amorphous InGaZnO4 of low density (4.75 g/cm³), O atom (bonded to 2 In, 1 Ga and 1 Zn; 2.59 Å from the defect) at an O vacancy holding one H (charge +1; as H on metal; the missing O was bonded to 2 Ga and 1 Zn; nearest metals Zn at 2.0 Å, Ga at 2.5 Å, Ga at 3.3 Å, In at 3.6 Å and In at 3.7 Å) by r²SCAN (remark: not checked against measurements; a learned potential made the glass; includes a lasting rearrangement of the glass; without the cell's charged background, about 0.2 eV higher per unit of positive charge; with the core hole its sign may differ) → initial-state O 1s binding-energy shift (relative to its element's mean in the defect-free film) 0.21 eV, initial-state O 1s binding-energy shift (relative to the same atom without the defect) 0.04 eV